Ta2Al intermetallic [I4/mcm, No. 140] was studied in PBEsol, where its formation energy from the elements equals -0.1 eV atom⁻¹. In experiments on Ta2Al (P42/mnm), the formation enthalpy is -34.2 kJ/mol (298 K, Knudsen effusion mass spectrometry).
Within LAK, AuB [Fmmm] is found to have an electronic DOS in a window of about ±0.4 eV centered on the Fermi energy of 0.243 states/eV per atom.
Within r2SCAN, Ca2ScSbO6 [Fm-3m] (remark: doubtful) is found to have a m_h* (harmonic average over directions) of 1.172 m_e.
Within HSE06, a neutral vacancy on the platinum sublattice (next to 6 Al, 4 Nb and 2 Pt) in NbMoPt2Al4 intermetallic [Pmm2, No. 25] (32 atoms per supercell, pure elements as reference) (remark: doubtful: it includes the strain energy of another functional's geometry) is found to have an E_f of 0.9 eV.
A neutral Sn interstitial in TiSnSe2Te2 [P2/m] (24-atom cell, from the pure elements) was studied in LDA (remark: doubtful: it includes the strain energy of another functional's geometry), where its E_f equals -0.2 eV.
Within HSEsol, the (100) face of Ir5Pt intermetallic [Cmmm, No. 65] (slab thickness = 5.8 Å) (remark: doubtful: it includes the strain energy of another functional's geometry) is found to have a surface energy γ of 3.4 J m⁻².
Cl substituting for O (4-fold site) in M-type GdTaO4 [C2/c] (1 in 16) was studied in HISS, where its calculated largest spacing between adjacent energy levels near the Fermi level equals 3.968 eV, its calculated E_LUMO − E_HOMO equals 2.384 eV, its total spin moment per cell equals 27 μB and its maximum atom-resolved spin moment equals 6.934 μB.
Na3WO3F3 [R3, No. 146] was studied in LDA (remark: doubtful), where its m_h* (harmonic average over directions) equals 8.146 m_e.
A nanosheet of In3GaSe4 (indium gallium selenide) [Cm, No. 8] (2-layer-thick film) was studied in TASK, where its electron band mass equals 0.21 m_e.
Within HSE06, lanthanum incorporated on the yttrium sublattice (14-fold site) in Y6AuAg5 intermetallic [P2/m, No. 10] (sublattice concentration 1/12) is found to have an electronic DOS in a window of about ±0.4 eV centered on the Fermi energy of 0.564 states/eV per atom.
A neutral vacancy on the palladium sublattice in RuPdAs (ruthenium palladium arsenide) [F-43m, No. 216] (48 atoms per supercell, pure elements as reference) was studied in r2SCAN, where its E_f equals 1.0 eV.
Ca substituting for Mg (site 1 of 2) in SrMg2Rh [R3m] (1 in 16) was studied in MACE-MPA-0 (machine-learned potential), where its substitutional energy equals 0.1 eV.
β-magnesium molybdate was studied in PBEsol, where its unit-cell parameter a equals 10.28 Å, its lattice constant b equals 9.274 Å, its c equals 7.046 Å and its lattice angle β of the conventional cell equals 107.2 degrees.
Within PBEsol, CaZrAs2O8 [C2/m, No. 12] is found to have a bulk modulus B_0 of 56 GPa.
Within HSE06, the (100) surface of HfPt7 [I4/mmm] (7.9 Å film) is found to have a calculated energy band gap of 0.0 eV.
The (0001) face of ScIr2Ga4 intermetallic [R-3m, No. 166] (slab thickness = 13.8 Å) was studied in PBEsol, where its electronic DOS in a window of about ±0.2 eV centered on the Fermi energy equals 0.532 states/eV per atom.